DFT results

[ωB97M-V//ωB97X-D3(BJ)] gaseous CClBrI2, name: bromochlorodiiodomethane: I 5p character of the added electron's orbital in the geometry-optimised anion = 49 %, C 2p character of the added electron's orbital in the geometry-optimised anion = 21 %, C 2s character of the added electron's orbital in the geometry-optimised anion = 15 %, Br 4p character of the added electron's orbital in the geometry-optimised anion = 6 %, Cl 3p character of the added electron's orbital in the geometry-optimised anion = 5 %, r_rms (added-electron orbital, anion at its optimized geometry) = 2.3 Å